Calculated properties

gaseous AlFI2 was studied in ωB97M-V//r²SCAN+rVV10 (remark: only r2SCAN+rVV10 has a lab check's verdict), where its dimerisation energy per dimer, negative if bound equals -1.88 eV.